Computed values

Crystal & Space group & System & Method & Remark & Result & measured \\
\hline
Ga2SeS & P63mc & P substituting for S, under -1.5% of biaxial strain in the (0001) plane, 1 in 8 & PW91 & doubtful: the moment doesn't fit the electron count, so bands are partly filled on this k-mesh & net spin magnetization integrated over the cell 0.556 μB; maximum site-projected spin moment 0.054 μB & - \\
zinc blende GaAs & - & - & PW91 & doubtful: the gap is so narrow that the bands may be crossed or inverted & computed band gap Eg 0.09 eV & band gap = 1.43 eV (bulk) \\